formula & symmetry & system & method & remark & result \\
\hline
TaW3Mo & Fmm2, No. 42 & - & PET-MAD-S 1.6 (machine-learned potential) & - & incompressibility 209 GPa \\
double perovskite strontium copper tungstate (100) surface & - & 8.0 Å thin film & DFT-HSE06 & doubtful & E_vac − E_CBM 5.47 eV \\